Calculated properties

Compound & Space group & Functional & B_0 [GPa] \\
\hline
AlCr4Nb5 & P4/mmm & DFT-PBEsol & 199 \\